Calculated properties

Formula, System, Method, Remark, Change in cadmium 3d binding energy from its perfect-crystal value [eV], Initial-state contribution to the Cd 3d core-level shift relative to the perfect crystal [eV], Final-state term of the Cd 3d CLS (referenced to the defect-free bulk) [eV]
cadmium telluride, "defect pair of a missing Te atom and a missing Te atom, charge 0, atom: Cd with 3 Te at 2.77 Å, 3.4 Å from the defect", r²SCAN ΔSCF, "such values missed their lab check, which had only other elements", 0.42, 0.37, 0.05